HfTiC2 (R-3m), (10-10) surface, 3.6 Å film by PBEsol → E_vac − E_VBM 3.9 eV
In2SeS (R3m), sheet, 2 layers by PBE+D3(BJ) (remark: doubtful) → E_vac − E_VBM 6.0 eV